Simulation summary

Formula & Space group & Theory & Remark & Mixing energy relative to FePd3 and FePt3 in the Pmmm structure [meV per atom] \\
\hline
PtPd2Fe & Fmmm, orthorhombic & r²SCAN & doubtful: it includes the strain energy of another functional's geometry & -34.46 \\